Computed values

We ran r2SCAN on r2SCAN+rVV10 geometries on a surface Ni atom (bonded to 4 Si, and to N and Co of the adsorbate; level with the adsorbate-free surface's top heavy atom) beside intact adsorbed Co(CO)3(NO) on clean NiSi(010) slab (Miller indices referred to the Pnma cell with b shortest) (coverage 0.89 × 10¹⁴ cm⁻²) (remark: the thin slab distorts; the surface is metastable, as it has a lower form; partly dissociated, with a bond stretched by over 18%; a bond of the surface opens) and found that its ground-state Bader charge of Ni is -0.28 e and its Bader charge of Ni with the core hole (hole charge included) is 0.06 e.